When a surface Si atom (bonded to F and 2 O, and to O of the adsorbate; 1.5 Å below the adsorbate-free surface's top heavy atom) beside adsorbed atomic O on SiO2(101) (α-cristobalite, 4.9 F nm⁻²) (surface concentration Γ = 0.61 nm⁻²) is calculated with HSE06 ΔSCF on r2SCAN+rVV10 geometries (remark: its lab check passed, but had no case like this; a bond of the surface opens), the binding energy Eb of the silicon 2p3/2 level with respect to the vacuum level of the surface without adsorbates (calibrated to one measured line) is 110.11 eV and the Si 2p3/2 core-level shift with respect to the substrate line is 0.26 eV.
We ran rev-vdW-DF2 on the reaction CH3OH* → CH2OH* + H* on Mo(110) and found that its d(C–H) at the transition state for the bond being cleaved is 1.48 angstrom, its modulus of the imaginary harmonic frequency of the transition structure on a rigid slab is 1091 cm^-1, its net atomic Bader charges summed over the adsorbate in the transition state is -0.36 e and its ZPE difference between transition state and initial state is -0.17 eV.
We ran r2SCAN+rVV10 on Mo substituting for Si at the coincidence interface of tetragonal MoSi2(110) with two sheets of graphene (one antisite atom per 0.71 nm², matched at 4:13 surface cells, rotated by 13.9°, graphene strained by 2.1% and 1.8%) (remark: not checked against measurements; an idealized interface, with no sites tried inside the graphene; may not be fully relaxed) and found that its free-surface segregation energy from a substitutional site in bulk MoSi2 (negative if bound) (antisite atom on the graphene fracture surface) is 3.70 eV.
When Cr-substituted AlN in the zinc blende structure, with a Cr cation site fraction of 4.17% (fully relaxed Al46Cr2N48 supercell, one special quasi-random structure) is calculated with r2SCAN+rVV10, the mean Bader net atomic charge on aluminum is 2.49 e, the mean Bader net atomic charge on chromium is 1.57 e and the mean Bader net atomic charge on nitrogen is -2.45 e.
When gaseous GeH(CF3)⁻ (doublet, anion of: hydrido(trifluoromethyl)germanium) is calculated with ωB97X-D3(BJ), the R_Ge–H is 1.606 angstrom, the R_Ge–C is 2.083 angstrom and the angle C-Ge-H is 90 deg.
When tetragonal WSi2 ((101) single crystal, transport along [010], fully diffuse surface scattering (p = 0)) is calculated with r2SCAN + a Boltzmann size-effect model (remark: not checked against measurements; its bulk resistivity comes from a calculation that missed its lab check), the electrical resistivity at T = 295 K for a square cross-section interconnect line with 5 nm width is 93.0 micro-ohm cm, the electrical resistivity at T = 295 K for a square cross-section interconnect line with 10 nm width is 55.1 micro-ohm cm and the electrical resistivity at T = 295 K for a square cross-section interconnect line with 20 nm width is 34.8 micro-ohm cm.
We ran RPBE on HCl adsorbed on bare RuAl(110) (coverage 1.00 per nm², intact) (remark: the same calculation in r2SCAN+rVV10 missed its lab check; at best metastable, as a reacted form is lower in r2SCAN+rVV10) and found that its Ead (negative values indicate attraction to the surface) is -0.02 eV.
When aqueous [Y(C3H2O4)(H2O)5]⁺ (capped trigonal prismatic, singlet, ligand bound by 2 carboxyl O; ligand, in any protonation state: malonate) is calculated with ωB97M-V/SMD//B3LYP-D4 with no outer waters, the HOMO energy is -9.903 eV, the orbital energy of the possibly diffuse LUMO is 0.400 eV, the ΔG_solv (implicit solvent) is -583.7 kJ mol⁻¹ and the dipole moment (origin at the center of mass) is 29.43 D.
When the 180° domain wall on (11-20) in wurtzite Zn0.917Ca0.083O (the armchair inversion boundary, one random arrangement of 240 sites) is calculated with r2SCAN+rVV10, the cell length a (monodomain) is 3.268 angstrom and the c-axis lattice parameter (single domain) is 5.219 angstrom.
We ran ωB97X-D3(BJ) on the gas-phase ligand exchange BCl3 + SiH2Cl2 → BHCl2 + SiHCl3 and found that its molar activation entropy from infinitely separated reactants along the singlet reaction path at 1 bar and 298 K is -163.8 J/(mol K) and its ZPE contribution to ΔH‡ relative to the separated reactants on the singlet surface is 6.5 kJ mol⁻¹.
We ran r2SCAN-D4//rev-vdW-DF2 on solid Cu(C5H2F7N2)2 (C5H2F7N2 has SMILES N=C(C(F)=C([NH-])C(F)(F)F)C(F)(F)F) (P21/c phase, molecular solid, 2 formula units in each primitive cell) (remark: the same calculation in rev-vdW-DF2 missed its lab check on differences between like compounds; melting and decomposition are ignored; this method overstates metal-organics' vapor pressures, on average over tenfold) and found that its vapour pressure at 25 °C expressed as log₁₀(p/Pa) is -3.8, its vapour pressure at 50 °C expressed as log₁₀(p/Pa) is -2.1, its vapour pressure at 100 °C expressed as log₁₀(p/Pa) is 0.7, its vapour pressure at 150 °C expressed as log₁₀(p/Pa) is 2.8 and its solid–vapour equilibrium temperature at 1 Torr is 407 K.
When the Si(OH)2F-SiH3 + HO2⁻ reaction in water (Si–Si bond oxidation, silicon cluster model) (3 additional explicit water molecules, 1 M etchant, stepwise oxidation) is calculated with ωB97M-V/SMD//B3LYP-D4 (remark: this method missed its lab check), the gas-phase electronic energy component of the Gibbs free energy of activation at 25 °C is 38.7 kJ mol⁻¹, the continuum solvation component of the Gibbs free energy barrier at 25 °C is 1.5 kJ mol⁻¹, the ΔZPE term of the free-energy barrier ΔG‡ at 25 °C is -4.0 kJ mol⁻¹, the finite-temperature enthalpy correction to the Gibbs free energy barrier (without ZPVE) at 25 °C is -0.4 kJ mol⁻¹ and the entropic contribution (−TΔS‡) to the Gibbs free energy of activation at 25 °C is 1.5 kJ mol⁻¹.